Computed values

Formula	Symmetry	Case	Functional	Remark	Result	observed
lanthanum palladium boride (LaPd4B)	P6/mmm	-	OFR2	-	electronic density of states near the Fermi level (within about 0.4 eV) 0.379 states/eV per atom	-
lanthanum palladium platinum silicide (La4PdPt3Si4)	C2	-	BEEF-vdW	doubtful: it includes the strain energy of another functional's geometry	ΔE_mix vs. I41md LaPdSi and I41md LaPtSi -1.630 meV/atom	-
Hf12Co3Pt intermetallic	Fm-3	-	r2SCAN	-	enthalpy of formation 0.0 eV per atom	-
cadmium diarsenide	Pna21	-	HSE06	-	calculated energy gap 1.6 eV	CdAs2 (tetragonal, I4122): band gap = 1.0 eV
barium yttrium sulfide (Ba2YS3)	-	(10-10) thin film, slab thickness of about 14 Å, indexed in the ordered cell, Ba atoms nearest the surface replaced with Sr	HSE06	-	calculated energy gap 0.0 eV	-
Mg2PtPd3	Cmmm	(100) surface, 8.0 Å film	r2SCAN	-	mean nearest-neighbour distance 2.706 angstrom; extent of the slab's atomic coordinates along the surface normal 6.093 angstrom; shortest interatomic distance d_min 2.677 angstrom	-
MgTiCu4 intermetallic	P4/mmm	neutral copper vacancy (VCu) (14-fold site), supercell size: 24 atoms	LAK	doubtful	total magnetization of the cell 3.406 Bohr magnetons	-
IrRh2Al3 intermetallic	P4/mmm	-	PBEsol	-	volume per atom 13 Å^3/atom	-
strontium palladium gallium silicide (SrPd2GaSi)	P4/nmm	neutral silicon vacancy (VSi), supercell size: 40 atoms	r2SCAN	-	electronic density of states near the Fermi level (within about 0.4 eV) 0.490 states/eV per atom	-
rubidium palladium oxide (Rb2PdO2)	Immm	(010) face, 12.3 Å slab	r2SCAN	-	calculated energy gap 1.1 eV	-
NbMo2Pt2Si6	Cm	-	PET-OMAD-S (machine-learned potential)	-	B0 192 GPa	-
KLi2SbSe4	I-42m	(100) face, 7.0 Å slab	PBEsol	-	electron affinity (EA) 4.2 eV	-
Cu2ZnSiS3Se	Cm	-	PET-MAD-S 1.6 (machine-learned potential)	-	GH 32.24 GPa; Young's modulus (Voigt–Reuss–Hill average) 84.92 GPa; VRH Poisson's ratio 0.317; longitudinal acoustic velocity (polycrystalline average) 5.229 km/s; speed of sound (shear waves, polycrystal) 2.707 km/s; Debye temperature (elastic) 340.1 K	-
ScAgTe2	R3m	-	HSE06	-	calculated energy gap 1.0 eV	-
rubidium gold copper telluride (Rb2AuCuTe2)	-	(100) thin film, slab thickness of about 8 Å, indexed in the ordered cell, Rb atoms nearest the surface replaced with Tl	HSE06	-	calculated smallest valence-to-conduction band gap at the same k-point 0.985 eV	-
Cs2PdHgBr6	I4/mmm	neutral Pd vacancy, 40-atom cell	PBEsol+DMFT	-	largest paramagnetic-state d-shell local moment at long times 0.397 Bohr magnetons; maximum equal-time d-shell moment 1.035 Bohr magnetons	-
Ge2PtSe2Te2	C2/m	2D form, N = 2 layers	r2SCAN+rVV10	-	electron affinity (EA) 4.9 eV	-
Rb4PtAs2	R-3m	(11-20) surface, 11.6 Å film	r2SCAN	-	mean nearest-neighbour distance 2.954 angstrom; extent of the slab's atomic coordinates along the surface normal 8.873 angstrom; shortest interatomic distance d_min 2.324 angstrom	-
HfCrRuAl intermetallic	F-43m	(110) face, 19.8 Å slab	PBEsol	-	largest atomic spin magnetic moment 3.106 Bohr magnetons	-
lanthanum palladium titanium germanide (La2Pd3TiGe4)	C222	platinum on the palladium site (PtPd) (5-fold site), substituted fraction x = 1/9	r2SCAN+SOC	doubtful: it includes the strain energy of another functional's geometry	substitution energy -0.4 eV	-
ordered MoS0.5SeTe0.5	Cm	bismuth on the tellurium site (BiTe) (site 2 of 2), substituted fraction x = 1/4	HSE06+D3(BJ)	-	calculated largest spacing between adjacent energy levels near the Fermi level 0.655 eV; calculated HOMO-LUMO gap 0.000 eV	-
Sc14Hf14Ir19Pd2 intermetallic	P1	far configuration	HSE03	-	electronic density of states near the Fermi level (within about 0.4 eV) 0.285 states/eV per atom	-
Sc3SeS2	Immm	(100) face, 7.4 Å slab	HSE12s	doubtful: it includes the strain energy of another functional's geometry	specific surface energy 1.0 J/m2	-
CoPtNi2Al2 intermetallic	P4mm	(110) face, 4.0 Å slab	HSE06	-	electronic density of states near the Fermi level (within about 0.2 eV) 0.351 states/eV per atom; spin polarization near EF 31.65 %; largest atomic spin magnetic moment 2.008 Bohr magnetons	-